amorphous InGaZnO4 (cooled at 270 K/ps), O atom (bonded to 1 In, 1 Ga and 2 Zn; 3.70 Å from the defect) at an O vacancy (charge +2; the missing O was bonded to 1 In and 2 Zn; nearest metals Zn at 2.6 Å, Zn at 2.7 Å, In at 3.1 Å, Zn at 3.5 Å and Ga at 3.6 Å) | r²SCAN (remark: such values missed their lab check; a learned potential made the glass; includes a lasting rearrangement of the glass) | C_Q (e²qQ/h) of ¹⁷O: 1.20 MHz | asymmetry η_Q of the quadrupole coupling tensor: 0.42
surface dissociation step CH3CHCH2* + * → CH3CHCH* + H* on Co/Si-terminated CoSi(100) | harmonic transition-state theory on r2SCAN+rVV10//rev-vdW-DF2 (remark: the same calculation in rev-vdW-DF2 missed its lab check on barriers; the slab's lower magnetic state isn't used) | log10 of the forward rate constant in s⁻¹ at 200 °C: 3.6 | log10 of the forward rate constant in s⁻¹ at 300 °C: 5.2 | log10 of the forward rate constant in s⁻¹ at 400 °C: 6.3 | log10 of the reverse rate coefficient in s⁻¹ per surface site at 300 °C, for unit coverages of the reacting species: 5.2 | log10 of the probability of reaction per surface impingement from the gas at 300 °C: -0.2
gas-phase fragmentation of the loose ion–neutral complex CHF2I⁻ to I⁻ + CHF2 | ωB97M-V//ωB97X-D3(BJ) (remark: not checked against measurements) | energy of dissociation at 0 K: 0.42 eV
anatase TiO2 (space group I4_1/amd), Si_{Ti} | HSE06 (remark: this charge state isn't settled) | r_min(Si–O), charge state q = 0: 1.78 Å | off-center distance of the Si dopant, charge state 0: 0.00 Å
oxygen vacancy (V_O) in amorphous indium zinc oxide with In:Zn = 5:1, realization no. 3 of the 174-atom cell | HISS (remark: a learned potential made the glass; not checked against measurements; corrected for the glass's own relaxation) | E_C − ε(+2/0) with each charge state at its lowest-energy site: -0.32 eV
two-atom system of uncharged Ca and As in free space, in the lowest electronic state located | scalar-relativistic r2SCAN | HOMO energy at 0.5 Å: -3.60 eV | HOMO energy at 0.6 Å: -3.23 eV | HOMO energy at 0.7 Å: -3.28 eV | HOMO energy at 0.8 Å: -3.48 eV | HOMO energy at 0.9 Å: -3.54 eV | HOMO energy at 1 Å: -2.48 eV
Ca+Zr co-substituted AlN in the zinc blende structure (cation site fractions: Ca 16.7%, Zr 16.7%), stress-free, Al32Ca8Zr8N48 SQS supercell, one configuration | LDA (remark: not checked against measurements) | energy difference from the wurtzite phase, E − E_wurtzite: 73.6 meV per formula unit
gaseous MnO3, name: manganese trioxide | ωB97M-V without VV10//ωB97X-D3(BJ) (remark: not checked against measurements) | orientationally averaged static electronic polarizability: 5.97 Å^3
alpha-quartz SiO2, Fe_{i}, charge +2, spin 2, about C1 symmetry, nucleus: Si with 4 O at 1.60 to 1.68 Å, 3.6 Å from the atom with the most spin | r2SCAN on HSE06 geometries (remark: the isotropic part lacks core polarization) | ²⁹Si Fermi contact term: -1.36 MHz | A_dip(²⁹Si) (A∥ = A_iso + 2A_dip): -0.37 MHz
GaN(0001) with 75% of the surface Ga atoms terminated by OH and 25% by H2O, after replacement of 8.6 OH/nm² with Cl, reaction OH(surface) + HCl(g) → Cl(surface) + H2O(g), 1.05 nm² supercell | rev-vdW-DF2//r2SCAN+rVV10 (remark: not checked against measurements; a rebuilt layer, which a real surface needn't reach; the polar slab has an unscreened field; the starting surface has a lower form) | mean energy change of the reaction on going from zero to this coverage: -0.25 eV | average reaction energy from 5.7 per nm² to this coverage: 0.10 eV
4H-SiC (space group P63mc), P on C's site next to a vacancy of C, in its lowest form at each charge | HSE06 (remark: not checked against measurements) | charge-state +2 relaxation volume, Fermi level pinned to the valence band edge: 9.8 Å^3 | relaxation volume of the defect with charge +2, electron chemical potential at the CBM: 10.6 Å^3 | ∂E^f/∂ε_biax, (001) plane, tensile ε > 0, q = +2, E_F = VBM: -277 meV/% | strain derivative of the defect formation energy for uniaxial stress along [100] (tensile strain positive), charge state +2, E_F at the VBM, minimum over defect orientations: -174 meV/% | maximum strain derivative of the defect formation energy over orientations, uniaxial tension along [100], charge state +2, Fermi level at the VBM: -12 meV/%
C54-TiSi2(111) slab with one Ta atom substituted at the Ti site 1.0 Å below its Si-terminated surface, lattice parameters a < b < c | r2SCAN+rVV10 on rescaled rev-vdW-DF2 geometries (remark: the same calculation in rev-vdW-DF2 missed its lab check on pure metals; the clean surface is partly reconstructed) | substitutional energy of Ta at the Ti site (μ_Ta and μ_Ti from the pure solids): 0.45 eV | E_segr from a like site at 4.7 Å depth to this site (negative if exothermic): 0.19 eV